heavily doped ZnSe (F-43m) with 3.12% substitution of Zn by Cu ([Cu] = 6.9×10²⁰ cm⁻³), periodic dopants in the neutral charge state, lattice vectors of the r2SCAN-relaxed undoped host, spin-orbit effects omitted
functional: LAK on r²SCAN geometries
remark: not checked against measurements; its carriers are neither clearly free nor bound
doping-induced conduction band edge shift (aligned at the host cores): 0.037 eV
CBM spectral weight: 100 %
copper character of the conduction band edge: 0.9 %
energy of the minority-spin conduction band edge relative to the majority-spin edge: 0.007 eV